According to r2SCAN with half a core hole, an O atom (neighbours Zn at 2.06 Å (which has 4 O), In at 2.08 Å (5 O), In at 2.16 Å (6 O), In at 2.41 Å (6 O)) in am-InGaZnO4 (pristine, quenched model 1, 1 eV broadening, energies calibrated against the measured ZnO peak) (remark: not checked against measurements; a learned potential made the glass) has a peak cross-section of the O K-edge absorption (1st of 2 peaks) of 1.13 Mb and a peak cross-section of the O K-edge absorption (2nd of 2 peaks) of 0.95 Mb.